First-principles data

clean (100) surface of TiC, HfCl4 adsorbed on a full inhibitor layer of butanethiol (bound by BuSH → C4H9S* + H*; 2.5 per nm²), 1.21 nm² cell / r2SCAN+rVV10 / d_min(Cl_molecule–Ti_surface) 2.68 Å / d_min(Hf_molecule–C_surface) 2.16 Å / vertical position of the precursor's Hf atom relative to the topmost non-hydrogen atom of the unperturbed layer, positive above -2.2 Å / adsorbate net charge from Bader analysis -0.48 e
bare (001) face of TiSi2 in the C54 structure (Strukturbericht notation), MoCl5 adsorbed on a full inhibitor layer of pyridine (bound by pyridine → C5H4N* + H*; 3.8 per nm²), less one molecule per cell,, 1.57 nm² cell / r2SCAN+rVV10 (remark: the slab has a lower form) / d_min(Cl_molecule–Ti_surface) 2.36 Å / d_min(Mo_molecule–Si_surface) 2.57 Å / vertical position of the precursor's Mo atom relative to the topmost non-hydrogen atom of the unperturbed layer, positive above -2.1 Å / adsorbate net charge from Bader analysis -1.60 e
amorphous TiO2 with 4.1 OH/nm², HfCl4 adsorbed on a full inhibitor layer of pyridine (bound by pyridine + H* → C5H6N*; 1.4 per nm²), less one molecule per cell,, 1.46 nm² cell / r2SCAN+rVV10 (remark: one patch of a glass that a learned potential made) / d_min(Cl_molecule–Ti_surface) 2.59 Å / d_min(Hf_molecule–O_surface) 2.13 Å / vertical position of the precursor's Hf atom relative to the topmost non-hydrogen atom of the unperturbed layer, positive above 0.9 Å / adsorbate net charge from Bader analysis -0.10 e